According to optB88-vdW, Co3Si (0001) (space group P63/mmc, hexagonal) (3.9 Å film) has a density of states within about 0.2 eV of the Fermi level of 2.243 states/eV per atom.
According to DFT-LDA, a sheet of TaPtS3Se (space group Pm) (1 layer) has a density of states within about 0.2 eV of the Fermi level of 0.645 states/eV per atom.